Calculated properties

| crystal | space group | case | method | remark | result |
|---|---|---|---|---|---|
| orthorhombic ordered AgSn₀.₅Ge₀.₅S₂ | Pmn2₁ | p-type transport | r²SCAN + spin-orbit coupling | - | Seebeck coefficient (1e+18 cm⁻³ doping, 300 K) 598 μV K⁻¹; Seebeck coefficient (1e+19 cm⁻³ doping, 300 K) 401 μV K⁻¹; Seebeck coefficient (1e+20 cm⁻³ doping, 300 K) 208 μV K⁻¹; Seebeck coefficient (1e+21 cm⁻³ doping, 300 K) 51 μV K⁻¹ |
| Zn4SeS3 | R3m | holes | HSE06 + spin-orbit coupling | - | Seebeck coefficient (1e+18 cm⁻³ doping, 300 K) 450 μV K⁻¹; Seebeck coefficient (1e+19 cm⁻³ doping, 300 K) 253 μV K⁻¹; Seebeck coefficient (1e+20 cm⁻³ doping, 300 K) 77 μV K⁻¹; Seebeck coefficient (1e+21 cm⁻³ doping, 300 K) 33 μV K⁻¹ |
| La6TeO12 | R-3 | - | r2SCAN | - | strongest infrared line wavenumber 319 cm⁻¹; integrated intensity of the strongest infrared absorption band 5435 km/mol; total integrated IR intensity 16822 km/mol; maximum polar-mode LO frequency ω_LO 635 cm⁻¹ |
| orthorhombic K₂InMoF₆ | Pmmn | - | r²SCAN+U+rVV10 | has imaginary modes | minimum phonon frequency (negative if imaginary) -68 cm⁻¹; max. phonon frequency 543 cm⁻¹; highest longitudinal-optic mode frequency at the Brillouin zone centre 543 cm⁻¹ |